DFT results

formula & case & functional & remark & result \\
\hline
hydroxylated α-Al2O3(0001) slab carrying 15.3 bridging OH groups per square nanometer of surface & O atom (in C3H8AlO2; bonded to C and Al; accepting an H bond from O) of the adsorbed product of the step O-AlMe(OiPr)* + H2O → O-Al(OH)(OiPr)* + CH4 (earlier: AlMe2(OiPr) monomer binds at O-H and loses Me as CH4), coverage 0.73 per nm² & r2SCAN ΔSCF on r2SCAN+rVV10 geometries & not checked against measurements; the product may have lower forms & final-state (screening) part of the O 1s shift (relative to O bonded to C and Al in gaseous AlMe2(OiPr)) -0.85 eV \\
hydroxylated (0001) slab of wurtzite ZnO (bridging OH: 5.6 nm⁻²) & O atom (in C4H13N2OSn; bonded to H and Sn, and to Zn of the surface; donating an H bond to O) of the adsorbed product of the step O-Sn(NMe2)3* + H2O → O-Sn(NMe2)2(OH)* + HNMe2 (earlier: Sn(NMe2)4 binds at O-H and loses NMe2 as HNMe2), coverage 0.92 per nm² & r2SCAN ΔSCF on r2SCAN+rVV10 geometries & its lab check passed, but had no case like this; the slab has an unscreened polarization field; the product may have lower forms & O 1s final-state shift vs. the substrate line 0.91 eV \\
a-ZrO2-coated a-Al2O3 & O atom (bonded to 3 Al at 1.80 to 1.85 Å; 4.0 Å from the defect's centre; 2.8 Å into the amorphous Al2O3 from the interface) at an O vacancy (charge +2; 0.5 Å into the amorphous Al2O3 from the interface) in a stack & PBEsol ΔSCF on HSE06 geometries & atoms' shifts narrowly missed their lab check; one small model of the interface; includes a wider rearrangement of the stack & final-state component of the O 1s CLS vs. the same atom in the defect-free cell -0.25 eV \\